First-principles data

According to transition-state theory on ωB97M-V//r2SCAN+rVV10, H2O adsorbed on a full inhibitor layer of HCOOH (bound by HCOOH + OH* → CHO2* + H2O; 4.1 per nm²) on amorphous SiO$_{2}$ with 4.1 OH per 100 Å² of surface (1.45 nm² cell) (remark: r2SCAN+rVV10 missed its lab check on layers' densities and losses; one patch of a glass that a learned potential made; the reference surface relaxed to a lower form; the slab has a lower form) has an Arrhenius E$_{a}$ for molecular desorption at 250 °C of 0.42 eV, a log10 of the first-order rate constant for molecular desorption in s⁻¹ at 150 °C of 9.8, a log10 of the first-order rate constant for molecular desorption in s⁻¹ at 250 °C of 10.8, a log10 of the first-order rate constant for molecular desorption in s⁻¹ at 350 °C of 11.5 and a log10 of the first-order rate constant for molecular desorption in s⁻¹ at 450 °C of 11.9. According to HSE06, Si on Al's site next to a vacancy of O in θ-Al2O3 (C2/m) (in its lowest form at each charge) (remark: the supercell may bias an open shell's anisotropy; not checked against measurements) has a CTL (0/-1) referenced to the valence band edge, cell volume changed hydrostatically by -1.5% of 6.057 eV, a CTL (0/-1) referenced to the valence band edge, cell volume changed hydrostatically by +1.5% of 5.955 eV, a thermodynamic transition level ε(0/-1) relative to the valence band maximum under -2% biaxial strain in the (001) plane of 6.112 eV, a thermodynamic transition level ε(0/-1) relative to the valence band maximum under +2% biaxial strain in the (001) plane of 5.860 eV, an ε(0/-1) − E$_{VBM}$ under [100] uniaxial stress at -1% strain of 5.993 eV and an ε(0/-1) − E$_{VBM}$ under [100] uniaxial stress at +1% strain of 6.020 eV. At the binary-encounter-Bethe (BEB) theory on Hartree-Fock orbitals with an ωB97M-V threshold level, gaseous ZrF(OH)3 (name: fluorotrihydroxozirconium) (remark: not checked against measurements; Hartree-Fock's electronic state may differ from DFT's) shows a total ionization cross section at an incident electron energy of 100 eV of 9.79 Å², a total ionization cross section at an incident electron energy of 200 eV of 8.62 Å², a total ionization cross section at an incident electron energy of 500 eV of 5.50 Å² and a total ionization cross section at an incident electron energy of 1000 eV of 3.45 Å². According to PBEsol, Zn-Si co-doped wurtzite AlN with 16.7% Zn and 16.7% Si on the cation sites ((0001) film at +1% biaxial strain, one quasi-random Al32Zn8Si8N48 cell) (remark: not checked against measurements) has a static relative permittivity ε$_{r}$ normal to c at constant strain of 9.32 and a κ$_{33}$ (static, fixed strain) of 10.55. At the detailed balance with unit sticking on rev-vdW-DF2 level, CH$_{2}$NH on Si/Ti-terminated Ti$_{5}$Si$_{3}$(0001) (remark: this method missed its lab check on binding energies; the program warned about an electronic state) shows a desorption rate constant at 200 °C, log10(k/s⁻¹) of -12.0, a desorption rate constant at 300 °C, log10(k/s⁻¹) of -6.8 and a desorption rate constant at 400 °C, log10(k/s⁻¹) of -3.2. According to r2SCAN-D4//ωB97X-D3(BJ), the gas-phase electron-impact dissociative ionization Zr(SiH$_{3}$)$_{4}$ + e⁻ → Zr(SiH$_{3}$)$_{3}$⁺ (rearranged) + SiH$_{3}$ + 2e⁻ (remark: not checked against measurements) has a 0 K thermochemical limit for the reaction of 8.00 eV. According to RPBE//rev-vdW-DF2, the reaction CH3CH2C* → CH3CHC* + H* on Al-terminated θ-CuAl2(001) (remark: not checked against measurements) has a reaction energy for separately adsorbed reactants and products of 0.71 eV. At the PBEsol (partly with r2SCAN force constants) + T-matrix and Boltzmann transport level, Ga on Zn's site in wurtzite ZnO (P63mc) (charge +1, no free-carrier scattering, 1e20 defects/cm³) (remark: the same calculation in r2SCAN missed its lab check on dopants that give free carriers; the defect's scattering is probably a little low) shows a mean phonon-defect scattering rate τ⁻¹ at 1.5 THz from the force-constant perturbation V$_{K}$ alone of 0.53 ns⁻¹, a mean phonon-defect scattering rate τ⁻¹ at 2 THz from the force-constant perturbation V$_{K}$ alone of 1.6 ns⁻¹, a mean phonon-defect scattering rate τ⁻¹ at 3 THz from the force-constant perturbation V$_{K}$ alone of 12 ns⁻¹ and a mean phonon-defect scattering rate τ⁻¹ at 4 THz from the force-constant perturbation V$_{K}$ alone of 18 ns⁻¹.